First-principles data

We ran HSE06 on PtGeTe$_{4}$ [C2/m, #12] and found that its theoretical band gap with SOC is 0.00 eV.
When PbBiInO$_{6}$ [P4$_{2}$nm, #102] is calculated with HSE06, the theoretical band gap is 0.6 eV.